crystal & symmetry & method & surface energy σ [J/m^2] \\
\hline
Ga1 K3 Sb2(141) slab & Ibam, No. 72 & r²SCAN+rVV10 & 0.3 \\